DFT results

According to TASK, Zr2Se3S3 (#6) has a calculated excess of the least direct gap over the band gap in TASK of 0.10 eV. At the r2SCAN meta-GGA level, ScO (P63/mmc) shows a resistivity at 300 K of a square wire 8 nm wide in r2SCAN of 36.4 μΩ cm. According to DFT (PBEsol), ScMg7N2 (#164) has a formation energy of -0.58 eV/atom. At the r2SCAN meta-GGA level, an YSnGeSi6O(0001) slab (#166) shows a surface energy of 1.19 J/m2. According to r2SCAN+rVV10, WMoS4 (#51) has a net magnetic moment of 0.00 μB/atom. At the r2SCAN meta-GGA level, rock-salt ZrN (#225) shows a formation energy of -1.94 eV/atom. Experiment gives it a formation enthalpy of -366 kJ/mol (cubic). At the Boltzmann equation in the hybrid HSE06 level, CsZnIn2P3 (Ama2) (temperature: 300) shows a mean lattice thermal conductivity at 300 K by the Boltzmann equation in HSE06 of 2.22 W/(m K), a lattice thermal conductivity in its worst direction at 300 K by the Boltzmann equation in HSE06 of 2.02 W/(m K), a ratio of the best direction's lattice thermal conductivity to the worst's at 300 K by the Boltzmann equation in HSE06 of 1.27, a mean width of the phonons, as a share of their frequency, in HSE06 at 300 K of 1.7 % and a share of the lattice thermal conductivity that is tunnelling between modes at 300 K by the Boltzmann equation in HSE06 of 7.31 %. At the r2SCAN meta-GGA level, Sr3Ta2O8 (#88) shows a formation energy of -3.24 eV/atom. According to r2SCAN meta-GGA, Co3Ge (#194) (remark: the magnetic order is undecided) has a largest atomic moment of 1.56 μB, a magnetisation of 1.13 T, a size of the spin polarisation at Fermi level of 52 % and a lead of parallel spins over the best other order of 1 meV per magnetic atom. At the r2SCAN meta-GGA level, TiNb2Ga (P42/mmc) shows a density of 7.47 g/cm³, an energy above competing phases of 86 meV/atom, a cohesive energy of 5.35 eV/atom and a states at Fermi level of 1.14 per eV per atom. According to r2SCAN meta-GGA, Mn2FeGa (Imm2) has a volume of 13.0 Å³/atom. At the HSE06 hybrid DFT level, PbCuScTe3 (#63) shows a calculated band gap of 0.73 eV.